Computed values

Q: What does r²SCAN+rVV10 give for P63/mmc MnTe(10-10) on P63mc CdS(10-10)?
A: The work of separation is 0.678 J/m2, the shortest interatomic distance across the interface is 2.50 Å and the interfacial dipole energy is 0.228 eV.

Task: estimate the r²SCAN+rVV10 result for a film of SrSe(100) [Fm-3m] on SiC(110) [F-43m], fit 2.
Answer: work of separation 1.33 J/m2, shortest interatomic distance across the interface 2.57 Å and interfacial dipole energy -2.17 eV

Q: What does r²SCAN+rVV10 give for a film of RhTe(10-11) [P63/mmc] on TaN(100) [Fm-3m]?
A: The work of separation is 1.44 J/m2, the shortest interatomic distance across the interface is 2.04 Å and the contact potential difference Φ(RhTe) − Φ(TaN) is 1.58 eV.

Q: What does r²SCAN+rVV10 give for a film of VFeSb(110) [F-43m] on PbI2(0001) [P63mc] [4H polytype]?
A: The work of separation is 0.784 J/m2, the shortest interatomic distance across the interface is 2.55 Å and the interfacial dipole energy is -0.0623 eV.